{"compound": "monoclinic BiCsSSe", "space_group": "Cm, #8", "method": "DFT (r2SCAN)", "mean atomic volume [A^3/atom]": 32.6}
{"compound": "tetragonal ordered CdS₀.₄Te₀.₆", "space_group": "I4̄m2, #119", "method": "DFT-PBEsol", "mean atomic volume [A^3/atom]": 30.0}